{"compound": "(111)-oriented L12 Pd3Sn surface", "system": "d_slab = 13.8 Å", "method": "SCAN", "work function φ [eV]": 4.87}
{"compound": "(001)-oriented In2B surface", "space_group": "No. 58", "system": "d_slab = 3.8 Å", "method": "PBE+D4", "work function φ [eV]": 3.89}
{"compound": "FeCl2", "space_group": "No. 166", "system": "atomically thin sheet, 4 monolayers", "method": "PBE", "work function φ [eV]": 5.11}
{"compound": "(110)-oriented rock-salt TaC surface", "system": "d_slab = 4.7 Å", "method": "optB88-vdW", "work function φ [eV]": 4.51, "observed": "TaC (Fm-3m): work function = 3.93 eV (298 K)"}